Calculated properties

At the r²SCAN+rVV10 level, a Cs2PtC2(10-10)/hexagonal GaN(11-20) stack shows an ideal work of separation of 0.32 J/m2, a shortest interatomic distance across the interface of 3.34 Å and a potential step due to the interface dipole of -1.44 eV.
At the r²SCAN+rVV10 level, an AlAs(110)/CeO2(110) stack shows an ideal work of separation of 1.89 J/m2, a shortest interatomic distance across the interface of 1.77 Å and a potential step due to the interface dipole of 2.11 eV.
According to r²SCAN+rVV10, an YPtSb(110)/GeSe(100) stack has an ideal work of separation of 0.96 J/m2, a shortest interatomic distance across the interface of 2.46 Å and a potential step due to the interface dipole of -0.37 eV.
According to r²SCAN+rVV10, a NbIr3(111)/NbTe2(20-1) stack has an ideal work of separation of 1.84 J/m2, a shortest interatomic distance across the interface of 2.61 Å and a CPD of 0.28 eV.